* SrYRu2Si2 [P4mm, tetragonal], on the lattice of LaYRu2Si2: r2SCAN nearest-neighbor distance averaged over all atoms 2.616 Å, mean distance d_avg of the 10 nearest atoms from the Sr site 3.248 Å
* BaTiO3 [Amm2], +1.12% shear strain between [100] and [001]: r2SCAN nearest-neighbor distance averaged over all atoms 2.051 Å, shortest Ba nearest-neighbour distance 2.771 Å, distance from barium to the furthest atom in its first coordination sphere 2.979 Å
* YAgSeS [P3m1, trigonal], +1% biaxial strain in the (0001) plane, other dimensions held: r2SCAN nearest-neighbor distance averaged over all atoms 2.651 Å, shortest Se nearest-neighbour distance 2.585 Å, distance from selenium to the furthest atom in its first coordination sphere 2.920 Å
* NiCuSn [I4/mmm, tetragonal], on the lattice of AgCuSn: PBEsol nearest-neighbor distance averaged over all atoms 2.615 Å, mean distance d_avg of the 9 nearest atoms from the Ni site 2.757 Å
* GaAl4P5 [I-4], on the lattice of GaAl4As5: r2SCAN nearest-neighbor distance averaged over all atoms 2.457 Å, mean distance d_avg of the 4 nearest atoms from the P site 2.458 Å
* SrLiZn [P4/nmm, tetragonal], on the lattice of SrMgZn: r2SCAN nearest-neighbor distance averaged over all atoms 3.038 Å, mean distance d_avg of the 12 nearest atoms from the Li site 3.219 Å
* ScTiAuGa [P4mm], on the lattice of ScTiIrGa: r2SCAN nearest-neighbor distance averaged over all atoms 2.768 Å, mean distance d_avg of the 12 nearest atoms from the Au site 2.887 Å
* Cd4Pd2GaAl [P-6m2, hexagonal], on the lattice of Mg4Pd2GaAl: r2SCAN nearest-neighbor distance averaged over all atoms 2.685 Å, mean distance d_avg of the 11 nearest atoms from the Cd site 2.912 Å
* Cd2Mg2SeTe3 [P3m1, trigonal], +3% shear strain between [1-100] and [11-20]: r2SCAN nearest-neighbor distance averaged over all atoms 2.744 Å, shortest Se nearest-neighbour distance 2.660 Å, distance from selenium to the furthest atom in its first coordination sphere 2.697 Å
* Ba2MgH6 [P-3m1, trigonal], on the lattice of Sr2MgH6: HSE06 nearest-neighbor distance averaged over all atoms 2.052 Å, mean distance d_avg of the 12 nearest atoms from the Ba site 2.665 Å
* MgAg4Sn [F-43m, cubic], on the lattice of MgCu4Sn: r2SCAN nearest-neighbor distance averaged over all atoms 2.611 Å, mean distance d_avg of the 6 nearest atoms from the Ag site 2.471 Å
* zinc-blende beryllia, +2% biaxial strain in the (110) plane, other dimensions held: r2SCAN nearest-neighbor distance averaged over all atoms 1.659 Å, shortest O nearest-neighbour distance 1.659 Å, distance from oxygen to the furthest atom in its first coordination sphere 1.678 Å